HSE06+D3(BJ) gives near-interface V_O, amorphous HfO2 on 1L WS2 (d = 6.1 Å from interface 2 into a-HfO2, local coordination 3 × Hf) (remark: one site in one model; one charge is only metastable; this method missed its lab check; includes rebonding) an optical (0 → +1) transition level above the monolayer WS2 VBM of 1.31 eV, a reorganization energy in the final charge state, q = 0 → +1 of 1.32 eV and a ΔQ = (Σ m_i ΔR_i²)^½ between charge states +1 and 0 of 9.5 amu^½ Å.